Crystal	Space group	Theory	Remark	E_form [eV per atom]
Ti2V4MoWGe4	Cm	r²SCAN+SOC	doubtful: it includes the strain energy of another functional's geometry	-0.1